Calculations on an O atom (bonded to 4 In; 2.93 Å from the defect) at an O vacancy holding one H (charge +1; as H on metal; the missing O was bonded to 4 In; nearest metals In at 2.0 Å, In at 2.4 Å, In at 2.5 Å, In at 2.6 Å and In at 3.2 Å) in amorphous In-Ga mixed oxide with a molar In-to-Ga ratio of 3:1 with LAK on r²SCAN geometries (remark: such values missed their lab check; a learned potential made the glass) yield an oxygen-17 quadrupolar coupling C_Q of 2.42 MHz.
Calculations on an O atom (bonded to 3 In and 1 Zn; 2.56 Å from the defect) (the lower in coupling of 2 such) at interstitial H (charge -1; as H on metal; nearest metals In at 1.9 Å, In at 1.9 Å, In at 2.5 Å, In at 2.8 Å and Zn at 3.3 Å) in amorphous phase of In-Ga-Zn-O with 5:1:3 cation stoichiometry with HSE06 on r²SCAN geometries (remark: such values missed their lab check; a learned potential made the glass; usually not the lowest form at this charge) yield an oxygen-17 quadrupolar coupling C_Q of 1.26 MHz.
Calculations on an O atom (bonded to 2 Ga and 2 Zn; to 2 Ga and 1 Zn without the defect; 3.41 Å from the defect) at an O vacancy holding two H (charge 0; as two H on metals; the missing O was bonded to 2 Ga and 1 Zn; nearest metals Zn at 1.9 Å, Ga at 1.9 Å, Ga at 2.1 Å, Ga at 3.0 Å and Ga at 3.1 Å) in amorphous In-Ga-Zn oxide (In:Ga:Zn = 1:1:4) with HSE06 on r²SCAN geometries (remark: such values missed their lab check; a learned potential made the glass; includes a lasting rearrangement of the glass) yield an oxygen-17 quadrupolar coupling C_Q of -3.63 MHz.
Calculations on an O atom (bonded to 2 In and 2 Zn; 3.23 Å from the defect) at an O vacancy (charge 0; the missing O was bonded to 1 In and 2 Ga; nearest metals Ga at 1.6 Å, In at 1.7 Å, Ga at 2.5 Å, Zn at 3.0 Å and Ga at 3.5 Å) in amorphous InGaZnO4 of low density (5.53 g/cm³) with DFT (r2SCAN) (remark: such values missed their lab check; a learned potential made the glass) yield an oxygen-17 quadrupolar coupling C_Q of -4.02 MHz and an asymmetry parameter η of the electric field gradient tensor of 0.25.
With HSE06 on r²SCAN geometries, we obtain for an O atom (bonded to 2 In and 1 Zn; 2.14 Å from the defect) at interstitial H (charge +1; as a hydroxyl; nearest metals Ga at 2.5 Å, Zn at 2.6 Å, In at 2.7 Å, In at 2.9 Å and In at 3.1 Å) in amorphous phase of In-Ga-Zn-O with 3:1:1 cation stoichiometry (remark: such values missed their lab check; a learned potential made the glass) an oxygen-17 quadrupolar coupling C_Q of 3.30 MHz.
With DFT (r2SCAN), we obtain for an O atom (bonded to 1 In, 1 Ga and 1 Zn; 3.71 Å from the defect) at an O vacancy (charge 0; the missing O was bonded to 3 In; nearest metals In at 1.8 Å, In at 1.9 Å, In at 2.5 Å, In at 3.2 Å and Zn at 3.5 Å) in amorphous phase of In-Ga-Zn-O with 2:1:2 cation stoichiometry (remark: such values missed their lab check; a learned potential made the glass) an oxygen-17 quadrupolar coupling C_Q of 3.86 MHz and an asymmetry parameter η of the electric field gradient tensor of 0.71.
Calculations on an O atom (bonded to 1 Ga and 3 Zn; 2.98 Å from the defect) at an O vacancy holding one H (charge -1; as H on metal; the missing O was bonded to 4 Zn; nearest metals Zn at 1.4 Å, Zn at 1.6 Å, Zn at 1.8 Å, Zn at 2.2 Å and Zn at 3.6 Å) in amorphous Ga-Zn mixed oxide with a molar Ga-to-Zn ratio of 1:5 with HSE06 on r²SCAN geometries (remark: such values missed their lab check; a learned potential made the glass; metals trap two of the electrons, and in HSE06 such forms are almost never as stable as charge +1) yield an oxygen-17 quadrupolar coupling C_Q of -3.49 MHz.
Calculations on an O atom (bonded to 1 Ga and 2 Zn; 3.82 Å from the defect) at interstitial H (charge +1; as a hydroxyl; nearest metals Zn at 2.2 Å, Ga at 2.5 Å, Ga at 2.8 Å, Zn at 2.8 Å and In at 3.0 Å) in amorphous phase of In-Ga-Zn-O with 3:1:2 cation stoichiometry with HSE06 on r²SCAN geometries (remark: such values missed their lab check; a learned potential made the glass) yield an oxygen-17 quadrupolar coupling C_Q of 2.13 MHz.
With DFT (r2SCAN), we obtain for an O atom (bonded to 2 In and 1 Zn; 2.89 Å from the defect) at interstitial H (charge +1; as a hydroxyl; nearest metals Zn at 2.6 Å, In at 2.7 Å, In at 2.7 Å, In at 2.9 Å and Zn at 2.9 Å) in amorphous phase of In-Ga-Zn-O with 5:1:6 cation stoichiometry (remark: such values missed their lab check; a learned potential made the glass) an oxygen-17 quadrupolar coupling C_Q of 4.69 MHz and an asymmetry parameter η of the electric field gradient tensor of 0.31.
Calculations on an O atom (bonded to 1 Ga and 3 Zn; 3.53 Å from the defect) at an O vacancy holding two H (charge +2; as one H on metal and a hydroxyl; the missing O was bonded to 1 Ga and 3 Zn; nearest metals Ga at 1.7 Å, Zn at 2.0 Å, Zn at 2.1 Å, Zn at 2.4 Å and Ga at 3.3 Å) in amorphous phase of In-Ga-Zn-O with 1:3:6 cation stoichiometry with LAK on r²SCAN geometries (remark: such values missed their lab check; a learned potential made the glass; includes a lasting rearrangement of the glass) yield an oxygen-17 quadrupolar coupling C_Q of 1.95 MHz.
Calculations on an O atom (bonded to 3 Ga; 3.97 Å from the defect) at interstitial H (charge -1; as H on metal; nearest metals Zn at 1.5 Å, Ga at 2.1 Å, In at 3.3 Å, Zn at 3.4 Å and Ga at 3.5 Å) in amorphous In-Ga-Zn oxide (In:Ga:Zn = 1:2:1) with HSE06 on r²SCAN geometries (remark: such values missed their lab check; a learned potential made the glass; usually not the lowest form at this charge; includes a lasting rearrangement of the glass) yield an oxygen-17 quadrupolar coupling C_Q of 5.95 MHz.
Calculations on an O atom (bonded to 1 Ga and 3 Zn; 3.68 Å from the defect) at an O vacancy holding one H (charge -1; as H on metal; the missing O was bonded to 1 Ga and 3 Zn; nearest metals Ga at 1.5 Å, Zn at 1.7 Å, Zn at 1.8 Å, Zn at 2.0 Å and Ga at 3.3 Å) in amorphous Ga-Zn mixed oxide with a molar Ga-to-Zn ratio of 1:1 with HSE06 on r²SCAN geometries (remark: such values missed their lab check; a learned potential made the glass; metals trap two of the electrons, and in HSE06 such forms are almost never as stable as charge +1) yield an oxygen-17 quadrupolar coupling C_Q of 1.69 MHz.